Cu2MnGaSe4 (space group I-4), +1% uniaxial strain along [001]; PBEsol; average strain perpendicular to the loading direction: -0.421 %
rhombohedral Ba4HfO6 (space group R-3c, no. 167), under uniaxial strain of +0.5% in the [0001] direction; PBEsol; average strain perpendicular to the loading direction: -0.129 %
MgZnO2 (space group R-3m), -2% uniaxial strain along [0001]; PBEsol; average strain perpendicular to the loading direction: 0.498 %
hexagonal BaAlBO3F2 (space group P-62c, no. 190), under uniaxial strain of -1.5% in the [0001] direction; r2SCAN; average strain perpendicular to the loading direction: 0.257 %
ScInN2 (space group P-3m1), +1.2% uniaxial strain along [0001]; PBE; average strain perpendicular to the loading direction: -0.220 %
ThCr2Si2-type BaFe2As2, under uniaxial strain of +1% in the [110] direction; PBE (remark: doubtful); average strain perpendicular to the loading direction: -0.307 %
tetragonal Hf2Zr3CN4 (space group I4mm, no. 107), under uniaxial strain of +1% in the [110] direction; PBE; average strain perpendicular to the loading direction: -0.176 %
gaspéite (NiCO3), under uniaxial strain of -1% in the [11-20] direction; r2SCAN; average strain perpendicular to the loading direction: 0.317 %
HfTi3AlN3 (space group P-3m1), -0.5% uniaxial strain along [0001]; LDA; average strain perpendicular to the loading direction: 0.105 %
rhombohedral Ga2InN3 (space group R3, no. 146), under uniaxial strain of +0.8% in the [0001] direction; r2SCAN; average strain perpendicular to the loading direction: -0.181 %
chalcopyrite ZnGeP2 (space group I-42d), +0.5% uniaxial strain along [001]; PBEsol; average strain perpendicular to the loading direction: -0.157 %
hexagonal Mg2Cu (space group P6_222, no. 180), under uniaxial strain of +2% in the [1-100] direction; r2SCAN; average strain perpendicular to the loading direction: -0.531 %
Sr2ZrSnO6 (space group I4/m), +1.6% uniaxial strain along [001]; PBEsol; average strain perpendicular to the loading direction: -0.451 %
Ni2P (space group P-62m), -1.2% uniaxial strain along [0001]; PBE; average strain perpendicular to the loading direction: 0.451 %
rhombohedral NaLuS2 (space group R-3m, no. 166), under uniaxial strain of +1.5% in the [1-100] direction; r2SCAN; average strain perpendicular to the loading direction: -0.329 %
w-BN, under uniaxial strain of -1% in the [11-20] direction; PBEsol; average strain perpendicular to the loading direction: 0.097 %
tetragonal IrCoAl2 (space group P4/mmm, no. 123), under uniaxial strain of +1.2% in the [001] direction; PBEsol; average strain perpendicular to the loading direction: -0.340 %
tetragonal Be12Pt (space group I4/mmm, no. 139), under uniaxial strain of +1.5% in the [001] direction; PBE; average strain perpendicular to the loading direction: -0.140 %
monoclinic Cu7In3 (space group C2, no. 5), under uniaxial strain of +2% in the [010] direction; PBE (remark: doubtful); average strain perpendicular to the loading direction: -0.719 %
trigonal Cs4Au6S5 (space group P31m, no. 157), under uniaxial strain of +0.5% in the [0001] direction; PBEsol; average strain perpendicular to the loading direction: -0.152 %
Cu2GaAlO4 (space group P-3m1), +1% uniaxial strain along [0001]; PBEsol; average strain perpendicular to the loading direction: -0.277 %
YSc2AlN4 (space group I4/mmm), -2.4% uniaxial strain along [001]; PBE; average strain perpendicular to the loading direction: 0.741 %
trigonal HfTiN2 (space group P3m1, no. 156), under uniaxial strain of -1% in the [1-100] direction; PBEsol; average strain perpendicular to the loading direction: 0.253 %
rhombohedral Mg2Cd4ZnSe7 (space group R3m, no. 160), under uniaxial strain of +2% in the [0001] direction; PBEsol; average strain perpendicular to the loading direction: -0.603 %
tetragonal Mn6Ga2CN (space group P4/mmm, no. 123), under uniaxial strain of -1.5% in the [001] direction; PBE; average strain perpendicular to the loading direction: 0.298 %
hexagonal Ti2Ga (space group P6_3/mmc, no. 194), under uniaxial strain of -1% in the [11-20] direction; PBE; average strain perpendicular to the loading direction: 0.322 %
D022 TaAl3, under uniaxial strain of -2% in the [001] direction; PBE; average strain perpendicular to the loading direction: 0.354 %
MgBe2P2 (space group P-3m1), -0.8% uniaxial strain along [11-20]; LDA; average strain perpendicular to the loading direction: 0.151 %
rhombohedral InAlO3 (space group R3m, no. 160), under uniaxial strain of +0.8% in the [0001] direction; PBE; average strain perpendicular to the loading direction: -0.222 %
trigonal Mo2SeTe3 (space group P3m1, no. 156), under uniaxial strain of +1.6% in the [0001] direction; rev-vdW-DF2; average strain perpendicular to the loading direction: -0.101 %
rhombohedral Pb2SnTiO6 (space group R3m, no. 160), under uniaxial strain of +0.8% in the [0001] direction; PBE; average strain perpendicular to the loading direction: -0.144 %
SrCaRu2O6 (space group I-42m), +3% uniaxial strain along [110]; PBEsol; average strain perpendicular to the loading direction: -1.059 %